First-principles data

r²SCAN run on langasite-type lanthanum gallogermanate, (11-21) slab finished: surface formation energy = 1.10 J/m^2
r²SCAN run on CsPd15S2 (space group P-3) finished: E_f = -0.16 eV per atom
DD-r2SCANH with spin-orbit coupling run on half-Heusler TaIrSn finished: smallest vertical gap relative to the band gap E_g, both from DD-r2SCANH = 0.81 eV
HSE06 run on kotoite (magnesium orthoborate) finished: theoretical E_gap = 7.27 eV